First-principles data

Q: What does r2SCAN give for a Ga atom (bonded to 4 O at 1.83 to 1.87 Å) (the 2nd highest in coupling of 3 such) in Ga2O3 in the amorphous state (quenched structure 1, no defects) (remark: such values missed their lab check; a learned potential made the glass)?
A: The quadrupole coupling C_Q of ⁷¹Ga is -13.7 MHz and the field-gradient asymmetry η is 0.61.

Q: What does HSE06 on r2SCAN geometries give for a Ga atom (bonded to 4 O; to 5 O without the defect; 3.94 Å from the defect) at an O vacancy (charge +2; the missing O was bonded to 4 In; nearest metals In at 2.1 Å, In at 2.2 Å, In at 2.5 Å, In at 2.7 Å and Ga at 3.7 Å) in amorphous indium gallium oxide with an atomic In:Ga ratio of 1:1 (remark: such values missed their lab check; a learned potential made the glass)?
A: The quadrupole coupling C_Q of ⁷¹Ga is -20.8 MHz.

Task: estimate the HSE06 on r2SCAN geometries result for a Ga atom (bonded to 4 O; 2.96 Å from the defect) at interstitial H (charge -1; as H on metal; nearest metals Zn at 1.7 Å, Zn at 1.7 Å, Zn at 2.9 Å, Ga at 3.0 Å and Zn at 3.3 Å) in amorphous mixed oxide of indium, gallium and zinc in the atomic proportions 1:3:6 (remark: such values missed their lab check; a learned potential made the glass; usually not the lowest form at this charge; includes a lasting rearrangement of the glass).
Answer: quadrupole coupling C_Q of ⁷¹Ga -13.1 MHz

Task: estimate the LAK on r2SCAN geometries result for a Ga atom (bonded to 5 O; 3.97 Å from the defect) at interstitial H (charge +1; as a hydroxyl; nearest metals Zn at 2.4 Å, Ga at 2.6 Å, Ga at 2.6 Å, Zn at 2.8 Å and Zn at 2.8 Å) in amorphous gallium zinc oxide with an atomic Ga:Zn ratio of 5:1 (remark: such values missed their lab check; a learned potential made the glass).
Answer: quadrupole coupling C_Q of ⁷¹Ga 23.3 MHz